Crystal & Theory & Remark & Adsorption energy from the free atom, once it has entered or rearranged the surface [eV] \\
\hline
lone Pt adatom at a square-microfaceted A step on Pd(111) & GGA-PBEsol & the same calculation in r2SCAN+rVV10 missed its lab check on metal adatoms; one such structure, met by chance & -6.048 \\
a single W adatom on Al(111) with Pd in a quarter of its top layer & r2SCAN+rVV10 & this method missed its lab check on metal adatoms; functionals disagree on its spin; the added element's arrangement is assumed; one such structure, met by chance & -6.946 \\
single W adatom on 2 ML pseudomorphic Cu/W(110) & r2SCAN+rVV10 & this method missed its lab check on metal adatoms; probably depends on the cell's size; functionals disagree on its spin; the added element's arrangement is assumed; one such structure, met by chance & -7.804 \\